Formula	Symmetry	Method	Result
Li3SrNiBi5	#129	r²SCAN	ratio of the second-greatest to the greatest of the three principal plasma energies 1; share of sunlight that a flat surface absorbs 23 %; transmittance of daylight through a film 10 nm thick 48 %; plasmonic quality −ε1/ε2 at 633 nm 2.16; reflectance at 633 nm 72 %; contrast of the reflectance between polarisations at 633 nm 46 points
LuMg2N2	#164	r2SCAN+rVV10	net magnetic moment 0.0 μB per atom
CuZn3InS5	#1	TASK	calculated excess of the least direct gap over the band gap in TASK 0.00 eV
K5Se3	#87	an independent-particle absorption spectrum (r2SCAN+rVV10, shifted to HSE06's gap)	long-wave birefringence by independent particles 0.129; long-wave refractive index by independent particles 1.93; electronic permittivity by independent particles 3.74; limiting solar efficiency of a film 100 nm thick 2.1 %; calculated height of the onset of absorption above the band gap 2.01 eV